Calculated properties

ordered Ga0.2Al0.8As (space group Imm2), (100) surface, t_film = 6.1 Å
functional: GGA-PBEsol
valence band maximum below the vacuum level: 5.34 eV

CuGaS2 (space group P3m1), (11-20) surface, t_film = 7.5 Å
functional: DFT-LDA
valence band maximum below the vacuum level: 5.47 eV

AlN, (10-10)-cut slab, approximately 8 Å thick
functional: GGA-PBEsol
valence band maximum below the vacuum level: 5.71 eV

CdPbSSe (space group R3m), (11-20) surface, t_film = 4.1 Å
functional: HSE06@PBE
valence band maximum below the vacuum level: 5.60 eV

Bi2Te3 (space group R-3m), sheet, 1 layer
functional: HSE06@PBE
valence band maximum below the vacuum level: 5.61 eV
observed: Bi2Te3 (R-3m): ionisation energy = 5.3 eV (photoemission threshold)

SrGeTeS6 (space group P312), (11-20) surface, t_film = 12.7 Å
functional: GGA-PBE
remark: doubtful: the cells may differ in a second way, such as a distortion that only some of them made, so their differences needn't come from the stated change
valence band maximum below the vacuum level: 6.34 eV

AlAs, (110) surface, t_film = 12.0 Å
functional: GGA-PBEsol
valence band maximum below the vacuum level: 5.36 eV
observed: AlAs (F-43m): ionisation energy = 6 eV

wurtzite AlP (space group P63mc), (10-10) surface, t_film = 13.4 Å
functional: optB88-vdW
valence band maximum below the vacuum level: 5.92 eV